| formula | system | theory | remark | result |
|---|---|---|---|---|
| Mn-for-Sc substitution at the Σ3 (112)[1-10] STGB of L1₂-ordered Al3Sc | number of solute atoms per unit GB area = 1.22 nm⁻² | PBEsol + Landauer transport | the same calculation in r2SCAN missed its lab check on pure metals' clean boundaries; what a magnetic solute adds depends strongly on the functional; may not be converged | impurity-induced excess boundary resistance (resistance × area) 0.14 fΩ m²; resistance–area product (RA) 1.87 fΩ m²; electron reflection coefficient R (mean) 51.4 %; Landauer conductance per unit cross-sectional area 0.2744 ×10¹⁵ S/m² |
| asymmetric coincidence boundary in fcc Ir (Σ27, 35.4°, (1 -4 1)∥(-11 -4 5)) with an O interstitial | MLIP stability rank 16/123 (rank 1 most stable), solute coverage 1.06 atoms/nm² | PBEsol + Landauer transport | the same calculation in r2SCAN missed its lab check on pure metals' clean boundaries; the solute changed the boundary's structure | impurity-induced excess boundary resistance (resistance × area) -0.003 fΩ m²; resistance–area product (RA) 0.607 fΩ m²; average reflection probability R for electrons incident from the (1 -4 1) grain 55.8 %; average reflection probability R for electrons incident from the (-11 -4 5) grain 55.1 %; Landauer conductance per unit cross-sectional area 0.9132 ×10¹⁵ S/m² |
| S at the Σ5 (310)[001] symmetric tilt boundary in body-centred cubic W | interstitial site, solute coverage 1.26 atoms/nm² | PBEsol + Landauer transport | the same calculation in r2SCAN missed its lab check on pure metals' clean boundaries; may not be converged | impurity-induced excess boundary resistance (resistance × area) 0.080 fΩ m²; resistance–area product (RA) 1.11 fΩ m²; electron reflection coefficient R (mean) 51.4 %; Landauer conductance per unit cross-sectional area 0.4628 ×10¹⁵ S/m² |
| Mg at the Σ13 (510) symmetric tilt boundary with a [001] tilt axis in bcc molybdenum | substitutional at Mo site, 3.95 solute atoms/nm² | PBEsol + Landauer transport | the same calculation in r2SCAN missed its lab check on pure metals' clean boundaries; may not be converged | impurity-induced excess boundary resistance (resistance × area) 0.404 fΩ m²; resistance–area product (RA) 0.964 fΩ m²; electron reflection coefficient R (mean) 55.1 %; Landauer conductance per unit cross-sectional area 0.5715 ×10¹⁵ S/m² |